First-principles data

r2SCAN+rVV10 + harmonic transition-state theory on rescaled r2SCAN geometries and vibrations predicts that migration of the I interstitial in orthorhombic Si1 Ti1 [Pnma] (kick-out configuration with I in place of Si at the energy minimum, transport along the fastest axis [100], HI/H2 atmosphere with 1 bar of each gas, hypothetical dilute solution with no compound forming) (remark: not checked against measurements; the lowest interstitial has a host atom off its site, which may take a high barrier to reach; in the undisturbed crystal it would dissolve less, bind to vacancies much more strongly and perhaps move faster; the small cell strains the interstitial, raising its energy; the small cell strains the saddle, raising its energy; one saddle of the network is mostly a move of host atoms, with an assumed prefactor) has a log10 P (permeability in atoms/m/s, T = 100 °C) of -122.1, a log10 P (permeability in atoms/m/s, T = 400 °C) of -60.1 and a log10 P (permeability in atoms/m/s, T = 800 °C) of -31.3.